Computed values

DFT-PBEsol gives Hg substituting for Al in KAg2AlF6 [R-3] (1 in 4) a ΔE$_{sub}$ of 9.13 eV.
DFT (LDA) predicts that Br incorporated on the O sublattice (BrO) in cubic Ba$_2$SrSeO$_6$ [Fm$\bar{3}$m, cubic] (1 in every 24 substituted) (remark: doubtful: it includes the strain energy of another functional's geometry) has a ΔE$_{sub}$ of 4.25 eV.
BEEF-vdW predicts that Rb incorporated on the Sr sublattice (RbSr) in orthorhombic Sr$_2$Cu$_3$O$_5$ [Cmmm, orthorhombic] (1 in every 8 substituted) (remark: doubtful: it includes the strain energy of another functional's geometry) has a ΔE$_{sub}$ of 4.02 eV.
hybrid DFT (HSE06) gives Sr incorporated on the vanadium sublattice ($\mathrm{Sr_{V}}$) in ilmenite-type CuVO$_3$ [R$\bar{3}$, rhombohedral] (1 in every 8 substituted) (remark: doubtful: it includes the strain energy of another functional's geometry) a ΔE$_{sub}$ of 1.14 eV.
DFT (r2SCAN) predicts that Ag substituting for Ni in L10 NiCu [P4/mmm] (1 in 16) has a ΔE$_{sub}$ of 0.49 eV.
DFT-PBEsol gives H incorporated on the O sublattice ($\mathrm{H_{O}}$) in wakefieldite (yttrium orthovanadate) (1 in every 24 substituted) a ΔE$_{sub}$ of 4.80 eV.
SevenNet-0 (machine-learned potential) gives Bi incorporated on the Ta sublattice (BiTa) (3-fold site) in hexagonal perovskite Ba$_5$Ta$_4$O$_{15}$ (1 in every 4 substituted) a ΔE$_{sub}$ of 8.01 eV.
r2SCAN+D3(BJ) predicts that Sn incorporated on the Ga sublattice (SnGa) (site 3 of 4) in monoclinic CdGa$_5$Al$_5$O$_{16}$ [Cm, monoclinic] (1 in every 5 substituted) has a ΔE$_{sub}$ of 3.16 eV.
BEEF-vdW predicts that Ge incorporated on the Al sublattice (GeAl) in cubic Sc$_3$AlO [Pm$\bar{3}$m, cubic] (1 in every 8 substituted) (remark: doubtful: it includes the strain energy of another functional's geometry) has a ΔE$_{sub}$ of -0.17 eV.
hybrid DFT (HSE06) predicts that Mg incorporated on the Nb sublattice (MgNb) in beta-niobium subcarbide [P$\bar{3}$1m, trigonal] (1 in every 18 substituted) (remark: doubtful: it includes the strain energy of another functional's geometry) has a ΔE$_{sub}$ of 2.48 eV.
PET-OMat-S (machine-learned potential) gives La incorporated on the Sr sublattice (LaSr) (site 2 of 2) in trigonal Sr$_3$ScTi$_2$O$_9$ [P$\bar{3}$m1, trigonal] (1 in every 6 substituted) a ΔE$_{sub}$ of -3.32 eV.
r2SCAN+D3(BJ) predicts that As incorporated on the Te sublattice (AsTe) (site 1 of 2) in trigonal Hf$_2$Se$_3$Te [P3m1, trigonal] (1 in every 8 substituted) has a ΔE$_{sub}$ of 1.01 eV.
GAM gives Zn substituting for Ge (site 1 of 2) in HfCo4Ge6 [I-42m] (1 in 18) (remark: doubtful: it includes the strain energy of another functional's geometry) a ΔE$_{sub}$ of -0.11 eV.
DFT-PBEsol predicts that Sb incorporated on the Ir sublattice (SbIr) in tetragonal Ca$_2$IrCuN [P4/mmm, tetragonal] (1 in every 6 substituted) has a ΔE$_{sub}$ of 1.55 eV.
BLYP predicts that Al substituting for Cd in CdP2 [Pna21] (1 in 8) (remark: doubtful: it includes the strain energy of another functional's geometry) has a ΔE$_{sub}$ of 0.17 eV.
DFT (r2SCAN) gives Ni substituting for Pd (4-fold site) in La2Pd3CuAl4 [P-4m2] (1 in 12) a ΔE$_{sub}$ of 0.94 eV.